Calculated properties

gas-phase ion-pair formation e⁻ + Y(NHMe)3 → Y(NHMe)2⁺ + NHMe⁻ + e⁻ / r2SCAN-D4//ωB97X-D3(BJ) (remark: not checked against measurements) / thermochemical onset at 0 K 8.52 eV
the gas-phase dissociative ionization e⁻ + Mg(NH2)(NEt2) → Mg(NEt2) + NH2⁺ + 2 e⁻ / CCSD(T)//ωB97X-D3(BJ) (remark: not checked against measurements) / thermochemical onset at 0 K 14.80 eV
gas-phase dissociative electron attachment e⁻ + NbCl5(SMe2) → NbCl4(SMe2) + Cl⁻ / B2GP-PLYP-D3(BJ)//ωB97X-D3(BJ) (remark: not checked against measurements) / thermochemical onset at 0 K -0.50 eV
HfCl₂(OAc)⁺ + Cl + 2e⁻ channel in electron ionization of gaseous HfCl₃(OAc) / CCSD(T)//ωB97X-D3(BJ) (remark: not checked against measurements) / thermochemical onset at 0 K 11.57 eV
gas-phase dissociative electron attachment e⁻ + GeMe2(NMe2) → GeMe(NMe2) + CH3⁻ / CCSD(T)//ωB97X-D3(BJ) (remark: not checked against measurements) / thermochemical onset at 0 K 1.38 eV
gas-phase ion-pair formation e⁻ + CoEt(CO)4 → CoEt(CO)3⁻ (rearranged) + CO⁺ + e⁻ / r2SCAN-D4//ωB97X-D3(BJ) (remark: not checked against measurements; the double hybrid and the other functionals disagree) / thermochemical onset at 0 K 13.49 eV
gas-phase dissociative ionization e⁻ + NiCl2(SMe2) → NiCl2 + Me2S⁺ + 2 e⁻ / CCSD(T)//ωB97X-D3(BJ) (remark: not checked against measurements) / thermochemical onset at 0 K 9.77 eV
gas-phase ion-pair formation e⁻ + Co(CO)(NO)(thf) → Co(NO)(thf)⁻ (as loosely held pieces) + CO⁺ + e⁻, thf: tetrahydrofuran / PBE0-D3(BJ)//ωB97X-D3(BJ) (remark: not checked against measurements) / thermochemical onset at 0 K 15.29 eV
gas-phase dissociative electron attachment e⁻ + CrO2H(NMe2) → Cr(O)H(NMe2) + O⁻ / ωB97M-V//ωB97X-D3(BJ) (remark: not checked against measurements; unsure, as CCSD(T) disagrees; the double hybrid and the other functionals disagree) / thermochemical onset at 0 K 3.36 eV
gas-phase dissociative ionization e⁻ + Zr(NMe2)2(OH) → Zr(NMe2)(OH) + NMe2⁺ (rearranged) + 2 e⁻ / B2GP-PLYP-D3(BJ)//ωB97X-D3(BJ) (remark: not checked against measurements; a ground state's spin is unsure) / thermochemical onset at 0 K 9.83 eV
gas-phase dissociative electron attachment e⁻ + CoCp(C2Me2)(CO) → CoCp(CO)⁻ + MeC≡CMe, C2Me2: 2-butyne / B2GP-PLYP-D3(BJ)//ωB97X-D3(BJ) (remark: not checked against measurements; the double hybrid and the other functionals disagree) / thermochemical onset at 0 K 1.50 eV
gas-phase DEA channel WOCl₄(thf) + e⁻ → WOCl₄⁻ + THF, thf: tetrahydrofuran / B2GP-PLYP-D3(BJ)//ωB97X-D3(BJ) (remark: not checked against measurements) / thermochemical onset at 0 K -2.50 eV
gas-phase dissociative electron attachment e⁻ + ScPhCl2 → ScPhCl + Cl⁻ / PBE0-D3(BJ)//ωB97X-D3(BJ) (remark: not checked against measurements) / thermochemical onset at 0 K 1.70 eV
gas-phase ion-pair formation e⁻ + PGMEA → CH3OCH2CH(CH3)OCO⁺ (as loosely held pieces) + CH3⁻ + e⁻, parent molecule: 1-methoxy-2-propyl acetate / CCSD(T)//ωB97X-D3(BJ) (remark: not checked against measurements) / thermochemical onset at 0 K 9.82 eV
dissociative electron attachment to gas-phase PCl₂(NiPr₂) yielding PCl(NiPr₂)⁻ + Cl / ωB97M-V//ωB97X-D3(BJ) (remark: not checked against measurements) / thermochemical onset at 0 K 2.24 eV
gas-phase dissociative electron attachment e⁻ + CrO2(NEtMe)2 → CrO2(NEtMe) + NEtMe⁻ / B2GP-PLYP-D3(BJ)//ωB97X-D3(BJ) (remark: not checked against measurements; the double hybrid and the other functionals disagree; spin-contaminated) / thermochemical onset at 0 K 3.87 eV
gas-phase dissociative ionization e⁻ + W(vtms)(CO)4 → W(CO)4 + SiMe3(vinyl)⁺ + 2 e⁻, vtms: vinyltrimethylsilane / r2SCAN-D4//ωB97X-D3(BJ) (remark: not checked against measurements) / thermochemical onset at 0 K 10.82 eV
Cr(CO)₄⁻ + NH₃ channel of dissociative attachment to Cr(CO)₄(NH₃) in the gas phase / r2SCAN-D4//ωB97X-D3(BJ) (remark: not checked against measurements) / thermochemical onset at 0 K -0.59 eV
gas-phase dissociative electron attachment e⁻ + RhCp(NH3) → Rh(NH3)⁻ (as loosely held pieces) + Cp / PBE0-D3(BJ)//ωB97X-D3(BJ) (remark: not checked against measurements) / thermochemical onset at 0 K 2.96 eV
gas-phase dissociative ionization e⁻ + SeCl(SMe) → SeCl + SMe⁺ (rearranged) + 2 e⁻ / r2SCAN-D4//ωB97X-D3(BJ) (remark: not checked against measurements) / thermochemical onset at 0 K 10.44 eV
gas-phase ion-pair formation e⁻ + AgCl(PMe3) → AgCl⁻ + PMe3⁺ + e⁻ / CCSD(T)//ωB97X-D3(BJ) (remark: not checked against measurements) / thermochemical onset at 0 K 8.23 eV
gas-phase dissociative electron attachment e⁻ + Sc(SiMe3)Cl2 → Sc(SiMe3)Cl + Cl⁻ / CCSD(T)//ωB97X-D3(BJ) (remark: not checked against measurements) / thermochemical onset at 0 K 1.84 eV
gas-phase dissociative electron attachment e⁻ + S(NHMe)(NEtMe) → S(NEtMe) + NHMe⁻ / B2GP-PLYP-D3(BJ)//ωB97X-D3(BJ) (remark: not checked against measurements) / thermochemical onset at 0 K 1.80 eV
gas-phase ion-pair formation e⁻ + Ir(NMe2) → Ir⁻ + NMe2⁺ (rearranged) + e⁻ / CCSD(T)//ωB97X-D3(BJ) (remark: not checked against measurements) / thermochemical onset at 0 K 6.97 eV